DFT (PBEsol) gives vacancy-compensated Sb-doped Hf$_{0.5}$Zr$_{0.5}$O$_2$ (monoclinic, P21/c) with 6.25% Sb on cation sites and 1.56% vacancies on O sites (stress-free, Hf$_{15}$Zr$_{15}$Sb$_2$O$_{63}$ SQS supercell, one configuration) (remark: not checked against measurements) a mean optical permittivity of 5.29. scalar-relativistic r²SCAN gives an isolated pair of neutral Li and Cu atoms (lowest electronic state found) a highest occupied orbital energy (0.07 Å apart) of -4.40 eV, a highest occupied orbital energy (0.1 Å apart) of -4.35 eV, a highest occupied orbital energy (0.125 Å apart) of -4.31 eV, a highest occupied orbital energy (0.15 Å apart) of -4.25 eV, a highest occupied orbital energy (0.2 Å apart) of -4.12 eV and a highest occupied orbital energy (0.25 Å apart) of -4.01 eV. RPBE//rev-vdW-DF2 predicts that I loss from SiI$_2$N(CH$_3$)$_2$* to give SiIN(CH$_3$)$_2$* and I* on the Si-terminated (10$\bar{1}$1) facet of hexagonal-phase MoSi$_2$ has an activation barrier from the adsorbed reactant of 0.03 eV. r²SCAN+rVV10 predicts that an N atom (bonded to 2 C and Sn; one of 2 alike) of intact adsorbed Sn(NMe2)4 on bare Ir(111) (coverage 0.98 per nm²) (remark: partly dissociated, with a bond stretched by over 18%; at best metastable, as a reacted form is lower) has a shortest bond length N-C of 1.44 Å, a longest bond length N-C of 1.45 Å, a bond length N-Sn of 2.08 Å and a height above the adsorbate-free surface's top heavy atom of 3.8 Å. LAK on r²SCAN geometries gives an H atom (neighbours Ga at 1.56 Å (which has 3 O); nearest O at 2.79 and 2.86 Å) at an O vacancy holding one H (charge +1; as H on metal; the missing O was bonded to 1 In, 1 Ga and 1 Zn; nearest metals Ga at 2.0 Å, Zn at 2.3 Å, In at 2.7 Å, Zn at 3.3 Å and Zn at 3.5 Å) in amorphous multicomponent oxide with In, Ga and Zn cations in a mole ratio of 1:3:6 (remark: such values missed their lab check, which had only other elements; a learned potential made the glass; includes a lasting rearrangement of the glass) a quadrupole coupling C_Q of ²H of 0.078 MHz and a field-gradient asymmetry η of 0.01. rev-vdW-DF2 with HSE06 band edges gives phosphorus on the yttrium site (PY) in YAl$_3$N$_4$ in #8 (ordered alloy, chemical potentials referenced to the elemental phases) (remark: not checked against measurements) a formation energy with Fermi level in mid gap of 0.27 eV and a most stable charge with Fermi level in mid gap of 2 e. HSE06-D3(BJ)//r²SCAN+rVV10 gives the etch step (*O)3SiF + HF(g) + HF(g) → (*O)2SiF2 + *OH + HF(g) (HF breaking the Si-O back bond, with a second HF as the proton's relay) on SiO$_2$ (amorphous, free surface OH: 1.4 nm⁻²) (Si center, neighbors before reaction F (1.58 Å), O (1.63 Å), O (1.63 Å) and O (1.65 Å), scission of the 1.65 Å bond, 1.45 nm² cell) (remark: r2SCAN+rVV10 missed its lab check on barriers; a lower path may exist; one patch of a glass that a learned potential made; one site of one small amorphous model; other bonds change too; the surface is metastable, as it has a lower form) a transition-state energy (relative to the separated reactants) of 0.41 eV and a reverse barrier (from the adsorbed products) of 2.85 eV. ωB97M-V//ωB97X-D3(BJ) predicts that gaseous GeCl3(StBu) (name: (tert-butanethiolato)trichlorogermane) has a Cl 3p share of the extra electron's orbital in the relaxed anion of 41 %, a Ge 4s share of the extra electron's orbital in the relaxed anion of 28 %, a Ge 4p share of the extra electron's orbital in the relaxed anion of 15 %, a S 3p share of the extra electron's orbital in the relaxed anion of 11 % and a root-mean-square radius of the extra electron's orbital in the relaxed anion of 2.3 Å.